Computed values

Be$_{7}$Cd$_{2}$Te$_{10}$Zn [C2] by r2SCAN+rVV10 -> V/N 25 A^3/atom